DFT results

HSE06 (CP2K, on relaxed structures, arrangements: 3) run on Si⁰→Si²⁺→O migration step of B in the Si(001)/SiO2 interface structure (entry 34 of model A, with Si–Si = 2.38 Å and ∠(Si–O–Si) = 142°) finished: total-energy change for the migration step = -0.480 eV